First-principles data

splitting of adsorbed SiH2Br2 into adsorbed SiHBr2 and one hydrogen adatom on the silicon-terminated (10-11) plane of hexagonal MoSi2 by harmonic transition-state theory on RPBE//rev-vdW-DF2 (remark: the saddle is mainly another motion than the bond's breaking; further bonds break past the saddle; the reactant is unbound in this method, so this means little) => log10 of the forward rate coefficient in s⁻¹ at 200 °C 8.6, log10 of the forward rate coefficient in s⁻¹ at 300 °C 9.2, log10 of the forward rate coefficient in s⁻¹ at 400 °C 9.6
α-quartz SiO2, Cu–Al complex (Cu(i)–Al(Si)), charge 0, C1 symmetry, local vibrational mode: the only one, mostly of atoms other than the defect's Al, in a phonon gap by r2SCAN meta-GGA (remark: its lab check passed, but had no case like this) => Δω_harm (¹⁶O → ¹⁸O at an O site 1.78 Å from the defect Al) -32.3 cm⁻¹
the reaction CH3CH2CH2* → CH3CH2CH* + H* on Al-terminated RuAl(100) by harmonic transition-state theory on RPBE//rev-vdW-DF2 => log10 of the forward rate coefficient in s⁻¹ at 200 °C -7.1, log10 of the forward rate coefficient in s⁻¹ at 300 °C -3.6, log10 of the forward rate coefficient in s⁻¹ at 400 °C -1.1, log₁₀(k_−1/s⁻¹), reverse step, per site with θ = 1 for each reacting adsorbate, T = 300 °C 3.3
SOCl2/hydroxylated anatase TiO2(001), terminal OH density 4.7 nm⁻², molecular adsorption, coverage 0.78 nm⁻² by HSE06-D3//r²SCAN+rVV10 (remark: not checked against measurements; the real surface's reconstruction is left out) => adsorption energy (negative if bound) -0.67 eV